First-principles data

We ran DD-r2SCAN on substitutional lithium on the aluminum site in alpha-Al2O3 (No. 167) (global-minimum configuration found for each charge state) (remark: not checked against measurements) and found that its relaxation volume in charge state -2 with the Fermi level at the valence band maximum is 4.3 Å³, its trace of the relaxation volume tensor for q = -2, E_F at the CBM is -11.8 Å³, its linear strain dependence of the formation energy under in-plane biaxial tension on (001), defect charge -2, Fermi level pinned at the valence band edge is -282 meV/% and its slope of defect formation energy vs. tensile strain, uniaxial stress along [100], charge -2, Fermi level at the valence band edge is -99 meV/%.
We ran r²SCAN on substitutional copper on the silicon site in 4H-SiC (No. 186) (global-minimum configuration found for each charge state) (remark: not checked against measurements) and found that its relaxation volume in charge state -1 with the Fermi level at the valence band maximum is 3.6 Å³, its trace of the relaxation volume tensor for q = -1, E_F at the CBM is 3.2 Å³, its linear strain dependence of the formation energy under in-plane biaxial tension on (001), defect charge -1, Fermi level pinned at the valence band edge is 6 meV/% and its slope of defect formation energy vs. tensile strain, uniaxial stress along [100], charge -1, Fermi level at the valence band edge is 2 meV/%.
When molybdenum in an interstitial position in monoclinic HfO2 (lowest-energy state along the hop path) is calculated with r²SCAN (remark: a rival form or path lies close; not checked against measurements), the relaxation volume in charge state +2 with the Fermi level at the valence band maximum is 8.1 Å³ and the trace of the relaxation volume tensor for q = +2, E_F at the CBM is 9.8 Å³.
We ran r²SCAN on vanadium in an interstitial position in wurtzite AlN (No. 186) (lowest-energy state along the hop path) (remark: depends on the cell's size; a rival form or path lies close; not checked against measurements) and found that its relaxation volume in charge state +2 with the Fermi level at the valence band maximum is 10.9 Å³ and its trace of the relaxation volume tensor for q = +2, E_F at the CBM is 24.4 Å³.